Calculated properties

RPBE//rev-vdW-DF2 run on atomic H adsorbed on Al/Ni-terminated NiAl(110) precovered with 6.4 CN per nm², 0.94 nm² cell (remark: the same calculation in rev-vdW-DF2 missed its lab check on clean surfaces) finished: formation energy (against H2(g)) = 0.15 eV, change in adsorption energy from the clean surface (positive if weaker) = 0.33 eV
HSE06 (relaxed in HSE06) run on interstitial O in amorphous Ga-Zn oxide (Ga:Zn = 1:5), at a site where it rests at charge 0 as a peroxide ion, with O bonded to Ga at 1.94 Å, Zn at 2.05 Å, Zn at 2.23 Å, and O bonded to Zn at 1.97 Å, Zn at 2.14 Å, Fermi level at the conduction band minimum, against ½O2 (remark: a learned potential made the glass; not checked against measurements, and a related check on crystals missed; one site in one model; a lower form of another sort isn't counted) finished: formation energy (charge -1) = 0.12 eV
HSE06 run on N on O's site in amorphous In-Ga-Zn oxide (In:Ga:Zn = 1:2:1), at an O site originally bonded to Ga at 1.88 Å, Ga at 1.93 Å, Ga at 1.98 Å, Fermi level at the conduction band minimum, against ½N2 and ½O2 (remark: a learned potential made the glass; not checked against measurements, and a related check on crystals missed; a single hole may be bound too weakly; one site in one model) finished: formation energy (charge 0) = 4.68 eV
optB88-vdW//rev-vdW-DF2 run on CH3N(CH2)NH2(ads) on Cu(111) (remark: the same calculation in rev-vdW-DF2 missed its lab check) finished: formation energy (against CH4(g), NH3(g) and H2(g)) = 3.23 eV
HSE06 (relaxed in HSE06) run on single N-for-O substitution in an amorphous oxide with cation composition In:Ga:Zn = 5:1:3, at an O site originally bonded to Ga at 1.88 Å, In at 2.16 Å, In at 2.18 Å, In at 2.23 Å, Fermi level at the conduction band minimum, against ½N2 and ½O2 (remark: a learned potential made the glass; not checked against measurements, and a related check on crystals missed; one site in one model) finished: formation energy (charge +1) = 5.56 eV, formation energy (charge 0) = 5.13 eV, formation energy (charge -1) = 4.59 eV
r2SCAN+rVV10//rev-vdW-DF2 run on CH3C(CH2)CH2 on Ru/Si-terminated RuSi(110) (CsCl prototype) (remark: the same calculation in rev-vdW-DF2 missed its lab check) finished: formation energy (against CH4(g) and H2(g)) = 3.16 eV
rev-vdW-DF2 run on BO surface species on an WSi2(112) slab (tetragonal, Si-terminated) (remark: this method missed its lab check) finished: formation energy (against BH3(g), H2O(g) and H2(g)) = -1.74 eV
r2SCAN+rVV10//rev-vdW-DF2 run on NH2 on the (321) surface of molybdenum precovered with 9.0 carbon atoms per nm², 1.11 nm² cell (remark: the same calculation in rev-vdW-DF2 missed its lab check on clean surfaces; the surface itself rearranges; the layer rearranges into a higher form than its reference, and a lower one may exist; the search may have missed a lower arrangement of the layer; may include a further rebuilding of the surface) finished: formation energy (against NH3(g) and H2(g)) = -1.48 eV, change in adsorption energy from the clean surface (positive if weaker) = 0.39 eV
rev-vdW-DF2 run on SiCl2N(CH3)2 adsorbed on Si-terminated NbSi2(10-12) (remark: this method missed its lab check) finished: formation energy (against CH4(g), NH3(g), SiH4(g), HCl(g) and H2(g)) = -1.88 eV
HSE06 (relaxed in HSE06) run on one added water molecule (whole or as two hydroxyls) in amorphous Ga-Zn oxide (Ga:Zn = 1:1), at a site beside a void where it rests at charge 0 as two hydroxyls, with O bonded to Zn at 1.96 Å, Zn at 2.02 Å, Zn at 2.14 Å, and O bonded to Zn at 1.95 Å, Zn at 1.99 Å, Zn at 2.35 Å, Fermi level at the conduction band minimum, against water vapour (remark: a learned potential made the glass; not checked against measurements, and a related check on crystals missed; without dispersion; one site in one model) finished: formation energy (charge 0) = -0.29 eV
HSE06 (relaxed in HSE06) run on F on O's site in amorphous InGaZnO4, mean over sites, Fermi level at the conduction band minimum, against ½F2 and ½O2 (remark: a learned potential made the glass; not checked against measurements; some sites trap no further electrons) finished: formation energy (charge +1) = -0.78 eV
HSE06 run on interstitial Cl in amorphous In-Zn oxide (In:Zn = 1:1), at a site where it rests at charge -1 as a chloride ion, with Cl bonded to Zn at 2.51 Å, In at 2.58 Å, Zn at 2.70 Å, In at 2.80 Å, In at 2.89 Å, Fermi level at the conduction band minimum, against ½Cl2 (remark: a learned potential made the glass; not checked against measurements; one site in one model) finished: formation energy (charge -1) = -0.58 eV
HSE06 (relaxed in HSE06) run on single N-for-O substitution in an amorphous oxide with cation composition In:Ga:Zn = 2:1:3, at an O site originally bonded to Zn at 1.94 Å, Zn at 1.97 Å, In at 2.12 Å, In at 2.27 Å, Fermi level at the conduction band minimum, against ½N2 and ½O2 (remark: a learned potential made the glass; not checked against measurements, and a related check on crystals missed; one site in one model) finished: formation energy (charge +1) = 5.67 eV, formation energy (charge 0) = 4.86 eV, formation energy (charge -1) = 4.03 eV
rev-vdW-DF2 run on O atom adsorbed on the Al/Ir-terminated (110) surface of IrAl (remark: this method missed its lab check) finished: formation energy (against H2O(g) and H2(g)) = -0.37 eV
RPBE//rev-vdW-DF2 run on SiFI adsorbed on Si-terminated PtSi(011) (axes b < a < c) (remark: the same calculation in rev-vdW-DF2 missed its lab check) finished: formation energy (against HF(g), SiH4(g), HI(g) and H2(g)) = -1.82 eV
HISS run on H_i defect in amorphous In-Ga-Zn oxide, cation ratio In:Ga:Zn = 1:3:2, mean over sites, Fermi level at the conduction band minimum, against ½H2 (remark: a learned potential made the glass; not checked against measurements; some of its traps are shallow in r2SCAN, and may ionise in a larger cell) finished: formation energy (charge -1) = 0.26 eV
r2SCAN+rVV10//rev-vdW-DF2 run on star-C4 adsorbed on Al-terminated γ-TiAl(110), star-C4: three bare carbon atoms around a fourth (remark: the same calculation in rev-vdW-DF2 missed its lab check; the slab's lower magnetic state isn't used) finished: formation energy (against CH4(g) and H2(g)) = 5.94 eV
r2SCAN+rVV10//rev-vdW-DF2 run on CCHCHC adsorbed on Ir(211) precovered with 5.5 O per nm², 1.09 nm² cell (remark: the same calculation in rev-vdW-DF2 missed its lab check on clean surfaces) finished: formation energy (against CH4(g) and H2(g)) = 4.75 eV, change in adsorption energy from the clean surface (positive if weaker) = 0.69 eV
r2SCAN+rVV10//rev-vdW-DF2 run on SiFCH3 surface species on an MoSi2(112) slab (tetragonal, Si-terminated) (remark: the same calculation in rev-vdW-DF2 missed its lab check) finished: formation energy (against CH4(g), SiH4(g), HF(g) and H2(g)) = -1.68 eV
HSE06 (relaxed in HSE06) run on H2O impurity (one molecule, intact or as two OH) in amorphous 5:1:6 In-Ga-Zn oxide, at a site beside a void where it rests at charge 0 as two hydroxyls, with O bonded to In at 2.16 Å, In at 2.23 Å, Zn at 2.42 Å, and O bonded to In at 2.17 Å, Zn at 2.19 Å, In at 2.25 Å, Fermi level at the conduction band minimum, against water vapour (remark: a learned potential made the glass; not checked against measurements, and a related check on crystals missed; without dispersion; one site in one model) finished: formation energy (charge 0) = -0.74 eV
r²SCAN run on oxygen interstitial (O_i) in amorphous In-Ga oxide with In:Ga = 1:2, at a site where it rests at charge 0 as a peroxide ion, with O bonded to Ga at 1.83 Å, In at 2.26 Å, and O bonded to In at 2.14 Å, In at 2.45 Å, Fermi level at the conduction band minimum, against ½O2 (remark: a learned potential made the glass; not checked against measurements, and a related check on crystals missed; a single hole may be bound too weakly; one site in one model; includes a lasting rearrangement of the glass) finished: formation energy (charge -1) = -0.13 eV
r²SCAN run on interstitial O in amorphous In-Ga-Zn oxide (In:Ga:Zn = 4:2:3), at a site where it rests at charge 0 as a peroxide ion, with O bonded to Ga at 1.92 Å, Zn at 2.08 Å, and O bonded to Zn at 1.94 Å, Zn at 1.99 Å, Fermi level at the conduction band minimum, against ½O2 (remark: a learned potential made the glass; not checked against measurements, and a related check on crystals missed; one site in one model) finished: formation energy (charge 0) = 0.87 eV, formation energy (charge -2) = -0.43 eV
optB88-vdW//rev-vdW-DF2 run on SiHCl2* on Ni/Si-terminated NiSi(111) with Si* preadsorbed at 2.6 nm⁻², 1.16 nm² cell (remark: the same calculation in rev-vdW-DF2 missed its lab check on clean surfaces) finished: formation energy (against HCl(g), SiH4(g) and H2(g)) = -2.44 eV, change in adsorption energy from the clean surface (positive if weaker) = 0.32 eV
HISS run on interstitial H near the a-Al2O3/a-InGaZn4O7 interface, 4.5 Å into the amorphous Al2O3 from interface 1, bonded to 1 O at charge +1, bonded to 2 Al at charge -1, Fermi level at the VBM of amorphous InGaZn4O7, against H2 molecules (remark: one site in one model; not checked against measurements) finished: formation energy (charge +1) = -3.59 eV, formation energy (charge 0) = 2.49 eV, formation energy (charge -1) = 4.95 eV
RPBE//rev-vdW-DF2 run on CH3C(C)CCH adsorbed on Ru(0001) (remark: the same calculation in rev-vdW-DF2 missed its lab check) finished: formation energy (against CH4(g) and H2(g)) = 5.73 eV
r²SCAN run on an O vacancy near the interface of amorphous Al2O3 on amorphous SiO2, 0.1 Å into the amorphous SiO2 from interface 2, at a site bonded to 1 Al + 1 Si, Fermi level at the VBM of amorphous Al2O3, against O2 molecules (remark: one site in one model; a nearby site is lower; a lower state of another sort isn't counted; includes a wider rearrangement of the stack; not converged with the cell's size; not checked against measurements) finished: formation energy (charge +2) = 3.70 eV
HSE06 (relaxed in HSE06) run on oxygen interstitial (O_i) in amorphous In-Ga oxide with In:Ga = 2:1, at a site where it rests at charge 0 as a peroxide ion, with O bonded to Ga at 1.88 Å, In at 2.39 Å, and O bonded to Ga at 1.90 Å, In at 2.23 Å, Fermi level at the conduction band minimum, against ½O2 (remark: a learned potential made the glass; not checked against measurements, and a related check on crystals missed; one site in one model) finished: formation energy (charge 0) = 0.85 eV, formation energy (charge -2) = -0.69 eV
HSE06 run on oxygen vacancy (V_O) in amorphous indium gallium zinc oxide with In:Ga:Zn = 2:3:1, mean over 4 sites with 2 In + 1 Ga + 1 Zn around the O site, Fermi level at the conduction band minimum, against ½O2 (remark: a learned potential made the glass; not checked against measurements; some of its traps are shallow in r2SCAN, and may ionise in a larger cell) finished: formation energy (charge 0) = 3.26 eV
r²SCAN run on an N vacancy near the interface of Si4O5N2 on Si(001), 3.0 Å into the amorphous Si4O5N2 from interface 2, at a site bonded to 3 Si, Fermi level at the VBM of Si, against N2 molecules (remark: one site in one model; probably a metastable form; not checked against measurements) finished: formation energy (charge 0) = 4.64 eV
optB88-vdW//rev-vdW-DF2 run on Mo(HI)(NH)I3 on β-Mo2N(001) with both Mo and N atoms in the terminating layer (remark: the same calculation in rev-vdW-DF2 missed its lab check; the program warned about an electronic state; some starts fell apart, so it may be short-lived) finished: formation energy (against Mo(s), HI(g), NH3(g) and H2(g)) = -6.76 eV
r2SCAN+rVV10//rev-vdW-DF2 run on CH2COH(ads) on Ni(111) (remark: the same calculation in rev-vdW-DF2 missed its lab check) finished: formation energy (against CH4(g), H2O(g) and H2(g)) = 2.54 eV
rev-vdW-DF2 run on TaNCl adsorbed on (10-11)-oriented ε-TaN terminated by nitrogen atoms (remark: this method missed its lab check) finished: formation energy (against Ta(s), HCl(g), NH3(g) and H2(g)) = -3.05 eV